DFT results

Task: estimate the r²SCAN+SOC result for In8N3As5 (No. 119).
Answer: near-Fermi-level density of states (DOS, window half-width ≈ 0.4 eV) 0.179 states/eV per atom

Q: What does vdW-DF2 give for a neutral interstitial carbon atom in TiCo2Al5 (No. 139) (32-atom cell)?
A: The near-Fermi-level density of states (DOS, window half-width ≈ 0.4 eV) is 0.437 states/eV per atom.

Q: What does r²SCAN+SOC give for Ti6VRh5 (No. 65)?
A: The near-Fermi-level density of states (DOS, window half-width ≈ 0.4 eV) is 0.848 states/eV per atom.

Q: What does DFT-PBEsol give for a neutral Rh-on-Zn antisite (next to 4 Cu, 2 Rh and 6 Zn) in RhCu2Zn5 (C2/m) (32-atom cell)?
A: The near-Fermi-level density of states (DOS, window half-width ≈ 0.4 eV) is 0.314 states/eV per atom.